Crystal & System & Method & Remark & Log10 of the uptake rate on TiN(100) over that on SiO2 (350 °C) \\
\hline
pristine TiN(100) against an amorphous SiO2 surface carrying 4.1 OH groups per nm² & initial uptake of bis(cyclopentadienyl)dihydridomolybdenum after the inhibitor acetylacetone (enol) (100 Pa; a full layer wherever it stays), precursor partial pressure 10 Pa & transition-state theory on rev-vdW-DF2//r²SCAN+rVV10 (no better than guessing on published processes) & this method missed its lab check on sticking probabilities; first steps on ideal surfaces, not a film's selectivity; one patch of a glass that a learned potential made; the slab has a lower form; this approach missed its lab check on selectivity; uptake on SiO2 may be too high; uptake on TiN(100) may be too low & -38.1 \\